Calculated properties

crystal & case & functional & remark & C 1s binding energy shift relative to C bonded to 2 H, N and C in gas-phase Hf(NEtMe)4 [eV] \\
\hline
a-SiO$_{2}$ (4.1 OH/nm²) & C atom (in C3H9HfNO; bonded to 2 H, N and C) of the adsorbed product of the step (O)2Hf(NEtMe)2* + H2O → (O)2Hf(NEtMe)(OH)* + HNEtMe (earlier: Hf(NEtMe)4 binds at O-H and loses NEtMe as HNEtMe, then the grafted group loses NEtMe as HNEtMe to another O-H), at a coverage of 0.69/nm² & HSE06 ΔSCF on r²SCAN+rVV10 geometries & not checked against measurements; one small patch, and a learned potential made the glass; the surface is metastable, as it has a lower form; the product may have lower forms & 0.07 \\